DFT results

ordered Ge<sub>0.25</sub>Si<sub>0.75</sub>O<sub>2</sub> in P312, No. 149, P312 ordering, 38% unlike pairs by rigid-ion Morse (force field) → E − E(P3 ordering) -0.892 meV atom⁻¹